wurtzite Al₀.₆₇Sc₀.₃₃N(0001) thin-film capacitor with its top and bottom Mo(110) electrodes shorted together, 8 cation planes thick, ordered alloy with zigzag chains of the rarer cation, bcc Mo strained to fit the film, abrupt single-domain model, with W in place of the metal of the electrode's first plane at its top interface; PBEsol on r2SCAN+rVV10 geometries (remark: not checked against measurements); Φ_Bn(P↑) − Φ_Bn(P↓), averaged over both interfaces 0.06 eV; energy of the up-polarized state relative to the down-polarized state -0.22 J m-2
short-circuited TiN(111)/ZrO₂(001)/TiN(111) capacitor with a polar Pca2_1 film and Ti-terminated electrodes, 8 cation planes thick, rock-salt TiN strained to fit the film, abrupt single-domain model, polarization counted from cubic fluorite, with 1/2 O removed for each outermost cation at its top interface; LDA on r2SCAN+rVV10 geometries (remark: not checked against measurements; a band edge is near the Fermi level in r2SCAN+rVV10, so carriers may spill into the film; electrons in the film probably pin an interface's barrier); Φ_Bn(P↑) − Φ_Bn(P↓), averaged over both interfaces -0.12 eV
wurtzite Al₀.₆₇Sc₀.₃₃N(0001) thin-film capacitor with its top and bottom Pt(111) electrodes shorted together, 8 cation planes thick, ordered alloy with zigzag chains of the rarer cation, fcc Pt strained to fit the film, abrupt single-domain model, with Sc in place of all the outermost cations at its top interface; r2SCAN+rVV10 (remark: not checked against measurements); Φ_Bn(P↑) − Φ_Bn(P↓), averaged over both interfaces 0.31 eV; energy of the up-polarized state relative to the down-polarized state -0.78 J m-2; V_top for equally stable P↑ and P↓ states (first order) 0.35 V
NiAl(001)/PbTiO₃(001)/NiAl(001) capacitor (P4mm film, Ni-terminated electrodes) under short-circuit boundary conditions, 16-cation-plane film, TiO₂-terminated at the bottom and PbO-terminated at the top, NiAl (CsCl type) strained to the film in-plane lattice, sharp interfaces, single domain; LDA on r2SCAN+rVV10 geometries (remark: not checked against measurements; a band edge may be pinned at the Fermi level; carriers spilled into the film in r2SCAN+rVV10, so barriers and fields reflect a pinned band edge, not the interface); Φ_Bn(P↑) − Φ_Bn(P↓), averaged over both interfaces 0.38 eV